DFT results

* Au2Bi3 in P63/mmc: PET-OMat-S (machine-learned potential) shear modulus (Hill average) 9.16 GPa, Young's modulus (Hill average) 26.36 GPa, elastic constant C11 80.57 GPa, elastic constant C12 69.10 GPa, elastic constant C13 67.38 GPa, elastic constant C33 80.34 GPa
* GaGeSbSe in P3m1: PET-OMat-S+D3(BJ) (machine-learned potential) shear modulus (Hill average) 21.98 GPa, Young's modulus (Hill average) 54.32 GPa, elastic constant C11 84.16 GPa, elastic constant C12 22.28 GPa, elastic constant C13 19.35 GPa, elastic constant C33 39.17 GPa
* Mg4ZnCdSe6 in C2: MACE-MPA-0 (machine-learned potential) shear modulus (Hill average) 35.56 GPa, Young's modulus (Hill average) 89.68 GPa, Poisson's ratio (Hill average) 0.261, longitudinal speed of sound in a polycrystal 4.734 km/s, transverse speed of sound in a polycrystal 2.693 km/s, elastic Debye temperature 322.4 K
* Fe5GaZn2 in P4/mmm: SevenNet-0 (machine-learned potential) shear modulus (Hill average) 49.83 GPa, Young's modulus (Hill average) 135.2 GPa, elastic constant C11 243.4 GPa, elastic constant C12 97.37 GPa, elastic constant C13 133.4 GPa, elastic constant C33 198.1 GPa